DFT results

RPA@r2SCAN gives ZrLi₂GeN₂O₂ (space group Pmm2) an energy of formation of -1.56 eV/atom. DFT-PBEsol gives TiSiC₂ (space group P3m1) (remark: without LO-TO splitting) a top optical phonon of 722 cm-1.